Calculated properties

crystal	symmetry	theory	bulk modulus B0 [GPa]
PdMoZr2	Fm-3m	PET-OMat-S (machine-learned potential)	147
AlIn4P2Sb3	R3m	PET-OMAD-S (machine-learned potential)	50